Calculated properties

HISS run on alpha-quartz SiO2, substitutional arsenic on the oxygen site (As_O), total magnetic moment 0 μB for q = +3 and 1 μB for q = +2 (remark: it has rearranged away from the named sites; an unsure charge correction; one vibration describes it poorly; a lower state was found; such values missed their lab check) finished: Huang Rhys factor (charge +3, from the geometry of charge +2) = 52, effective phonon energy (charge +3, along the +3/+2 configuration coordinate) = 30 meV, Huang Rhys factor (charge +2, from the geometry of charge +3) = 110, effective phonon energy (charge +2, along the +3/+2 configuration coordinate) = 19 meV, emission width at 0 K (electron capture at charge +3) = 0.61 eV
r²SCAN run on tetragonal (P42/nmc) ZrO2 with Sc on 6.25% of the cation sites and compensating vacancies on 1.56% of the O sites, clamped to the polar phase's (001) plane at -3% biaxial strain, in its own lowest orientation, one quasi-random Zr30Sc2O63 cell (remark: the same calculation in r2SCAN+rVV10 missed its lab check) finished: mean static permittivity (at fixed strain) = 40.2, static permittivity normal to the film (at fixed strain, with its fourfold axis along the film's normal) = 18.8, lowest principal static permittivity (at fixed strain) = 18.8, middle principal static permittivity (at fixed strain) = 45.3, highest principal static permittivity (at fixed strain) = 56.6
r²SCAN with semicore states run on amorphous InGaZnO4 (cooled at 3 K/ps), O atom (bonded to 1 In and 2 Ga at 1.84 to 2.15 Å), defect-free, quenched sample 2 (remark: such values missed their lab check; a learned potential made the glass) finished: quadrupole coupling C_Q of ¹⁷O = 5.10 MHz
B3LYP-D4/C-PCM run on first transition state in the aqueous oxidation of the Si-H bond of Si(SiH3)(SnH3)(OH)-H (a cluster model of SiGeSn) by peracetic acid, 3 further explicit waters, etchant at 1 mol/L, multistep oxidation; at this point: Si-O forms and 2 H transfers finished: Si-H distance (bond to the leaving group) = 1.487 Å, magnitude of the imaginary frequency = 526 cm-1, Si-O distance (forming bond) = 2.023 Å, angle between the forming bond and the bond to the leaving group = 76 degrees
DFT-LDA run on polar Pca2₁ Hf0.5Zr0.5O2 with cation-site fractions of 3.12% Sc and 3.12% Ta, 0 GPa, one Hf15Zr15ScTaO64 quasirandom supercell, lowest of the unconstrained ferroelectric switching paths found, 32 formula units (remark: not checked against measurements) finished: switching barrier = 56.2 meV per formula unit
B2GP-PLYP-D3(BJ)//ωB97X-D3(BJ) run on gaseous Mo(NtBu)2Me2, name: bis(tert-butylimido)dimethylmolybdenum (remark: not checked against measurements; spin-contaminated) finished: vertical ionization energy = 8.75 eV, adiabatic ionization energy = 8.12 eV
rev-vdW-DF2 run on cyclo[C(CHCH3)CHCHCHCH]* → cyclo[C(CHCH2)CHCHCHCH]* + H* on δ-Ni2Si(100) with Ni termination, lattice axes ordered b < a < c finished: C-H distance in the transition state (breaking bond) = 1.63 Å, magnitude of the transition state's imaginary frequency (rigid slab) = 804 cm-1, net Bader charge on the adsorbate in the transition state = -0.43 e, zero-point correction to the forward barrier = -0.11 eV
HSE06 on r²SCAN+rVV10 geometries run on Sc-doped Pbcn Hf0.5Zr0.5O2 (6.25 cat.% Sc) with compensating O vacancies on 1.56% of O sites, coherent with the (001) plane of the polar phase at -3% biaxial strain, in its own most stable orientation, one SQS supercell (Hf15Zr15Sc2O63) (remark: not checked against measurements) finished: highest filled level relative to the polar Pca21 film's (aligned at the anions) = -0.43 eV, lowest empty level relative to the polar Pca21 film's (aligned at the anions) = -0.19 eV
scalar-relativistic r²SCAN run on an isolated pair of neutral Li and Ca atoms, lowest electronic state found finished: highest occupied orbital energy (1.3 Å apart) = -2.79 eV, highest occupied orbital energy (1.4 Å apart) = -2.83 eV, highest occupied orbital energy (1.5 Å apart) = -2.84 eV, highest occupied orbital energy (1.6 Å apart) = -2.83 eV, highest occupied orbital energy (1.8 Å apart) = -3.55 eV, highest occupied orbital energy (2 Å apart) = -3.20 eV
HSE06 on r²SCAN geometries run on SiC in P6_3mc, C-site F at the C-core 30° partial (Shockley type, basal plane), 4H polytype, Burgers vector 1/3⟨1-100⟩, line along ⟨11-20⟩, glide plane (0001), core structure: glide set, with its core atoms paired along the line, one defect per 12.3 Å of line (remark: the same calculation in r2SCAN missed its lab check in Si) finished: binding energy to the dislocation (positive if they attract, Fermi level 0.46 eV above the valence band) = 2.58 eV, binding energy to the dislocation (positive if they attract, Fermi level 2.39 eV above the valence band) = 4.38 eV
optB88-vdW//rev-vdW-DF2 run on loss of one H atom from adsorbed CH3CH2OH to the Rh(111) surface, leaving CH3CHOH* and H*, at a CO precoverage of 9.9 per nm², cell cross-section 1.01 nm^2 (remark: not checked against measurements; includes a transfer of charge that depends on the cell, and is probably overstated) finished: reaction energy (each species adsorbed separately) = 0.07 eV
HSE run on beta-Si3N4 in P63/m, Cr on Si's site, in its lowest form at each charge (remark: the supercell may bias an open shell's anisotropy; not checked against measurements) finished: slope of the formation energy with tensile biaxial strain in the (001) plane (charge -1, Fermi level at the valence band top) = -103 meV/%, slope of the formation energy with tensile strain under uniaxial stress along [100] (charge -1, Fermi level at the valence band top, minimum over orientations) = -53 meV/%, slope of the formation energy with tensile strain under uniaxial stress along [100] (charge -1, Fermi level at the valence band top, maximum over orientations) = -11 meV/%
GGA-PBEsol run on monoclinic (P21/c) ZrO2, clamped to the polar phase's (111) plane at 0% biaxial strain, in its own lowest orientation (remark: not checked against measurements; the monoclinic phase is strongly distorted) finished: shortest edge of the pseudocubic cell = 5.086 Å, middle edge of the pseudocubic cell = 5.184 Å, longest edge of the pseudocubic cell = 5.399 Å
r²SCAN run on TiN in Fm-3m, interstitial chlorine atom (Cl_i), most stable configuration, Cl on the site of a displaced N atom, 6 Ti and 6 N neighboring Cl, host N left off lattice positions finished: Bader charge of Cl = -0.82 e, Bader volume of Cl = 14.7 Å³
r²SCAN + Landauer transport run on [1-10]-tilt symmetric (221) grain boundary in MoSi2 (C11b structure) (remark: this method missed its lab check on pure metals' clean boundaries; sensitive to the cell, as the crystal has few channels) finished: specific resistance = 25.5 fΩ m², mean electron reflection probability = 74.8 %, Landauer conductance per area = 0.02938 ×10¹⁵ S/m²
r²SCAN run on O at the (11-21)[1-100] symmetric tilt boundary in hexagonal close-packed Ru, solute coverage 1.19 atoms/nm² (remark: this method missed its lab check) finished: segregation energy from its most stable site in bulk Ru (negative if bound) (most stable site) = -0.60 eV
ωB97X-D3(BJ) run on gas-phase oxidative addition Ir(C2H4)(acac) + Si2H6 → Ir(C2H4)(SiH3)2(acac), acac: acetylacetonate finished: Hirshfeld charge on the Ir in the first reactant = 0.18 e, Si-Si distance (reacting bond in the second reactant) = 2.33 Å, Si-Si Mayer bond order (reacting bond in the second reactant) = 0.95, Hirshfeld charge on the Si at the reaction site in the second reactant = 0.2 e
r²SCAN+rVV10//rev-vdW-DF2 run on reaction Ti(CH3NCH2)(N(CH3)2)2(Cp)* → Ti(N(CH3)2)2(Cp)* + CH3NCH2* on Al-terminated γ-TiAl(110) (remark: this method puts whole depositions too far uphill; the slab's lower magnetic state isn't used) finished: reaction energy (each species adsorbed separately) = -1.39 eV
r²SCAN+rVV10 run on a single Ir adatom at a B step (with a triangular microfacet), with Si in every second site of its edge, of Ir(111) (remark: the adatom is metastable, as it's lower once it enters or rearranges the surface; the added element's arrangement is assumed) finished: energy at the step's foot relative to the terrace = -1.376 eV
r²SCAN run on non-crystalline In-Zn oxide of metal composition In:Zn = 1:3, Zn atom (bonded to 5 O; 3.84 Å from the defect) at interstitial H (charge -1; as H on metal; nearest metals Zn at 1.7 Å, Zn at 1.7 Å, Zn at 2.5 Å, Zn at 2.7 Å and Zn at 2.8 Å) (remark: not checked against measurements; a learned potential made the glass; usually not the lowest form at this charge; without the cell's charged background, about 0.2 eV higher per unit of positive charge; with the core hole its sign may differ) finished: initial-state Zn 1s binding-energy shift (relative to its element's mean in the defect-free film) = -0.11 eV, initial-state Zn 1s binding-energy shift (relative to the same atom without the defect) = -0.14 eV
B2GP-PLYP-D3(BJ)//ωB97X-D3(BJ) run on gaseous BMeI2, name: diiodo(methyl)borane (remark: not checked against measurements) finished: adiabatic ionization energy (the cation is rearranged) = 9.01 eV, vertical electron affinity = 0.22 eV, adiabatic electron affinity = 0.71 eV, anion vertical detachment energy = 1.55 eV
HSE06 on r²SCAN geometries run on amorphous Ga-Zn oxide (Ga:Zn = 1:1), Ga atom (bonded to 5 O at 1.86 to 2.11 Å), defect-free, quenched sample 1 (remark: such values missed their lab check; a learned potential made the glass) finished: quadrupole coupling C_Q of ⁷¹Ga = -11.7 MHz
GGA-PBEsol run on Ba3Ge5 in Cmcm, r²SCAN geometry, b < a < c setting finished: ballistic conductance per area (across the (111) plane) = 0.211 ×10¹⁵ S/m²
transition-state theory on r²SCAN+rVV10 run on dimerized Ge(100)-(2×1) surface saturated with one H atom per dimer atom, reaction Ge2H6 → GeH2(GeH3)* + H*, 1.28 nm² supercell, gas pressure 10 Pa (remark: this method missed its lab check on sticking probabilities; with estimated vibrations) finished: log10 of the prefactor of the reaction from the adsorbed state in s⁻¹ (250 °C) = 13.2, log10 of the rate constant of the reaction from the adsorbed state in s⁻¹ (250 °C) = -5.2
HSE06-D3//r²SCAN+rVV10 run on AlMe2Cl adsorbed on fluorinated anatase TiO2(001), with 4.7 terminal F per nm², coverage 0.78 per nm², intact (remark: not checked against measurements; the real surface's reconstruction is left out) finished: adsorption energy (against half a free [AlMe2Cl]2 molecule) = -0.85 eV
r²SCAN run on amorphous phase of In-Ga-Zn-O with 1:3:2 cation stoichiometry, O atom (bonded to 2 Ga and 1 Zn; 3.51 Å from the defect) at interstitial H (charge -1; as a hydroxyl; nearest metals Ga at 2.3 Å, Zn at 2.5 Å, Ga at 2.8 Å, Zn at 2.8 Å and Ga at 2.9 Å) (remark: such values missed their lab check; a learned potential made the glass; metals trap two of the electrons, and in HSE06 such forms are almost never as stable as charge +1) finished: quadrupole coupling C_Q of ¹⁷O = 5.60 MHz, field-gradient asymmetry η = 0.27
GGA-PBEsol run on ZrO2 in the tetragonal P42/nmc structure with Sr replacing 3.12% of the cations, charge-balanced by vacancies on 1.56% of the O sites, coherent with the (111) plane of the polar phase at +2% biaxial strain, in its own most stable orientation, one SQS supercell (Zr31SrO63) (remark: not checked against measurements; the tetragonal cell is distorted, and is tetragonal only on average) finished: shortest edge of the pseudocubic cell = 5.125 Å, middle edge of the pseudocubic cell = 5.127 Å, longest edge of the pseudocubic cell = 5.205 Å
r²SCAN+rVV10 run on tetragonal (P42/nmc) ZrO2 with Ca on 3.12% of the cation sites and compensating vacancies on 1.56% of the O sites, clamped to the polar phase's (111) plane at 0% biaxial strain, in its own lowest orientation, one quasi-random Zr31CaO63 cell (remark: not checked against measurements) finished: shortest edge of the pseudocubic cell = 5.095 Å, middle edge of the pseudocubic cell = 5.096 Å, longest edge of the pseudocubic cell = 5.202 Å
CCSD(T)//ωB97X-D3(BJ) run on formation of the PH3⁺/CoCl2⁻ ion pair in electron collisions with free CoCl2(PH3) molecules (remark: not checked against measurements) finished: thermochemical threshold energy at 0 K = 8.00 eV
ωB97M-V//ωB97X-D3(BJ) run on formation of the CO⁺/MoH(CO)3⁻ ion pair in electron collisions with free MoH(CO)4 molecules (remark: not checked against measurements; unsure, as CCSD(T) disagrees) finished: thermochemical threshold energy at 0 K = 12.84 eV
PW6B95-D3(BJ)//ωB97X-D3(BJ) run on product-side complex on the gas-phase ligand-exchange pathway from MoF5 + Zn(C2H5)2 to Mo(C2H5)F4 + Zn(C2H5)F, doublet state (remark: not checked against measurements) finished: enthalpy at 298 K relative to the separated reactants = -163.5 kJ/mol
optB88-vdW//rev-vdW-DF2 run on *SiH4 → *SiH3 + *H on Mo(110) predosed with bromine to 3.6 atoms nm⁻², cell cross-section 1.12 nm^2 (remark: the same calculation in rev-vdW-DF2 missed its lab check on clean surfaces' barriers; the clean surface's value is doubtful) finished: energy of the transition state less that on the clean surface, both relative to the gas = 0.33 eV